First-principles data

| crystal | space group | system | theory | remark | surface energy per unit area [J/m^2] |
|---|---|---|---|---|---|
| MoOS | Cmmm | (100) surface, 13.8 Å film | PBE | - | 0.38 |
| rhombohedral Sb | R-3m | (11-20) surface, 10.9 Å film | PW91 | doubtful: it includes the strain energy of another functional's geometry | 0.37 |